According to rev-vdW-DF2, the reaction N2O* → NO* + N* on Rh(111) precovered with 1.3 hfac per nm² (1.57 nm² cell, hfac: hexafluoroacetylacetonate) (remark: this method missed its lab check on clean surfaces' barriers) has a reaction barrier measured from the adsorbed reactant of 0.18 eV, a transition-state energy relative to the separately adsorbed products of 2.12 eV and an ETS relative to the gas-phase reactant of -0.31 eV.
At the RPBE//rev-vdW-DF2 level, the reaction Ru(Me-amd)2(CO)2* → Ru(Me-amd)(CO)2* + Me-amd* on Ru(0001) precovered with 12.6 Si per nm² (1.59 nm² cell, Me-amd: N,N'-dimethylacetamidinate) (remark: the surface itself rearranges; an adsorbed state may be short-lived; the layer has a lower arrangement that the search missed; the search may have missed a lower arrangement of the layer; the path may rise further; only an estimate, as no saddle converged; the reactant is unbound in this method, so this means little) shows a reaction barrier measured from the adsorbed reactant of 0.02 eV.
At the r2SCAN+rVV10//rev-vdW-DF2 level, CH3C(O)O(ads) → CH2C(O)O(ads) + H(ads) on the Ir(100) surface (remark: the same calculation in rev-vdW-DF2 missed its lab check) shows a reaction barrier measured from the adsorbed reactant of 0.79 eV.
According to optB88-vdW//rev-vdW-DF2, the elementary step AlF2* → AlF* + F* at the Al/Ru-terminated (110) surface of RuAl (remark: the same calculation in rev-vdW-DF2 missed its lab check) has a reaction barrier measured from the adsorbed reactant of 0.46 eV.
According to r2SCAN+rVV10//rev-vdW-DF2, the reaction CH3CH2I* → CH3CHI* + H* on Mo(110) precovered with 8.9 Cl per nm² (1.12 nm² cell) (remark: the same calculation in rev-vdW-DF2 missed its lab check on clean surfaces' barriers; the layer rearranges into a higher form than its reference, and a lower one may exist) has a reaction barrier measured from the adsorbed reactant of 1.83 eV, a transition-state energy relative to the separately adsorbed products of 0.55 eV and an ETS relative to the gas-phase reactant of 1.45 eV.
According to r2SCAN+rVV10//rev-vdW-DF2, AlCl3* dissociation to AlCl2* and Cl* on the Al/Ni-terminated NiAl(110) surface with 22.4 preadsorbed Ni atoms per nm² (0.94 nm² of surface per periodic cell) (remark: the same calculation in rev-vdW-DF2 missed its lab check on clean surfaces' barriers; the surface itself rearranges; may include the slab's own magnetism; the program warned about an electronic state; the layer rearranges into a higher form than its reference, and a lower one may exist) has a reaction barrier measured from the adsorbed reactant of 0.32 eV.